First-principles data

crystal & space group & case & functional & result \\
\hline
monoclinic Al$_5$PAs$_2$Sb$_2$ & Cm, #8 & +2.4% uniaxial strain along [001], other dimensions held & PET-MAD-S 1.6 (machine-learned potential) & energy relative to the unstrained cell 5.447 meV/atom; uniaxial stress, positive in tension 2.898 GPa \\
cubic CaMgFeH$_6$ & F$\bar{4}$3m, #216 & +0.75% biaxial strain in the (110) plane & SevenNet-0 (machine-learned potential) & energy relative to the unstrained cell -1.044 meV/atom; mean in-plane stress, positive in tension 0.004 GPa \\